When an S atom (in CH3O3S; bonded to 3 O and C; accepting 2 H bonds from O) of the adsorbed product of the step OH* + MeSO3H → O3SMe* + H2O on hydroxylated α-Al2O3(0001), with 15.3 bridging OH per nm² (coverage 0.73 per nm²) is calculated with r²SCAN ΔSCF on r²SCAN+rVV10 geometries (remark: not checked against measurements; the product may have lower forms), the core-level S 2p3/2 binding-energy shift (relative to S bonded to 3 O and C in gaseous MeSO3H) is -2.11 eV, the initial-state part of the S 2p3/2 shift (relative to S bonded to 3 O and C in gaseous MeSO3H) is -0.89 eV and the final-state (screening) part of the S 2p3/2 shift (relative to S bonded to 3 O and C in gaseous MeSO3H) is -1.22 eV.